Simulation summary

According to r²SCAN+rVV10, KMoO3 in #221 has a volumetric mass density of 5.09 g cm⁻³, a ΔE vs. competing phases of -33 meV atom⁻¹, a cohesive energy (E_coh) of 5.39 eV per atom and a total density of states (TDOS) at E_F of 0.21 per eV per atom.
According to r2SCAN, NpNbO6 in #2 (no spin) has a volumetric mass density of 5.69 g cm⁻³ and a cohesive energy (E_coh) of 6.15 eV per atom.